Calculated properties

compound  symmetry  system  method  remark  result
Fe₁₄CoPt  Pm3̄m, No. 221  neutral Pt on the Fe site (site 3 of 3), periodic cell with 32 atoms  DFT-r2SCAN  -  mean outward shift of the defect site's first shell of neighbours 0.056 Å; largest shift of a host atom 0.056 Å
CeSn (101̄0)  P6₃/mmc, No. 194  7.5 Å thick film  DFT-PBEsol  -  work function 4.40 eV
RbCuCl₃  I4/mmm, No. 139  neutral Cl vacancy defect (6-fold site), periodic cell with 40 atoms  DFT-r2SCAN  -  net spin moment of the cell 1 μB; largest spin moment on one atom 0.410 μB
Ca₂Ga₂O₅  Ima2, No. 46  C incorporated on the O sublattice (4-fold site), site fraction 1/20  optPBE-vdW  -  net spin moment of the cell 2 μB; largest spin moment on one atom 0.778 μB
Hf₂AlN (112̄0)  R3̄m, No. 166  4.7 Å thick film  DFT-PBEsol  -  work function 3.58 eV
ZrTiAg  P4/nmm, No. 129  -  SevenNet-l3i5 (machine-learned potential)  without LO-TO splitting  highest zone-center phonon 218 cm-1
Hf₂AlGe₄  P4̄m2, No. 115  W incorporated on the Hf sublattice, site fraction 1/8  DFT-r2SCAN  -  density of states within about 0.4 eV of the Fermi level 0.263 states/eV per atom
SnPt₂SSe₅  P3m1, No. 156  -  HSE06+D3(BJ)  -  calculated gap between filled and empty levels 0.189 eV; calculated widest gap near the Fermi level 0.541 eV
VMnCo₄Ga₂  R3̄m, No. 166  neutral Co on the vanadium site, 32-site supercell, all Δμ = 0 relative to the elemental phases  DFT-PBEsol  -  formation energy 1.12 eV
Ta4Rh5  I4/mmm  -  BEEF-vdW  -  density of states within about 0.2 eV of the Fermi level 0.875 states/eV per atom
SnSeTe (0 0 1)  Pnma, No. 62  8.8 Å thick film  PBEsol+D3  -  density of states within about 0.2 eV of the Fermi level 0.155 states/eV per atom
Pb₅STeSe₃  Imm2, No. 44  -  DFT-HSE06  -  volume 29.9 Å³/atom